DFT results

At the HSE06 level, La3Y3Li3Mg2Al [Imm2] (on the lattice of La3Y3Zn3Mg2Al) shows an electronic density of states near the Fermi level (within about 0.4 eV) of 0.900 states/eV per atom.